r²SCAN predicts that an arsenic interstitial (As(i)) in 3C-SiC (charge +1, 2 unpaired electrons) has a distance from As to Si (the 3 nearest Si) of 2.21 Å, a stretching force constant between As and Si (the 3 nearest Si) of 14.2 eV/Å², a distance from As to Si (the 4th nearest Si) of 2.23 Å and a stretching force constant between As and Si (the 4th nearest Si) of 13.0 eV/Å².

r²SCAN gives As on N's site in beta-Si3N4 [P63/m] (6h N site, neutral, As relaxed off the site) a distance from As to Si (the nearest Si among the neighbors of As and of its starting site) of 2.16 Å, a stretching force constant between As and Si (the nearest Si among the neighbors of As and of its starting site) of 17.1 eV/Å², a distance from As to Si (the 2nd to 3rd nearest Si among the neighbors of As and of its starting site) of 2.19 Å and a stretching force constant between As and Si (the 2nd to 3rd nearest Si among the neighbors of As and of its starting site) of 15.8 eV/Å².